Calculated properties

scission of surface-bound CHC(C)C(CH₃)CO into surface-bound CCC(CH₃)CO and CH on Ru(101̄5) / r2SCAN+rVV10//rev-vdW-DF2 (remark: the same calculation in rev-vdW-DF2 missed its lab check) / Ea from the adsorbed reactant: 1.29 eV
*CH₃C(O)₂N → *CH₃C(O)N + *O over Cu(111) / RPBE//rev-vdW-DF2 / Ea from the adsorbed reactant: 0.10 eV
the reaction SiCl3N(C(CH3)(NCH(CH3)2))(CH(CH3)2)* → SiCl2N(C(CH3)(NCH(CH3)2))(CH(CH3)2)* + Cl* on Si-terminated CoSi2(111) / r2SCAN+rVV10//rev-vdW-DF2 (remark: the same calculation in rev-vdW-DF2 missed its lab check; a lower, chelated state may have been missed) / Ea from the adsorbed reactant: 1.11 eV
surface step CNH₂* ⟶ NH₂* + C* on the silicon-terminated (112) facet of tetragonal MoSi₂ / rev-vdW-DF2 (remark: this method missed its lab check) / Ea from the adsorbed reactant: 1.10 eV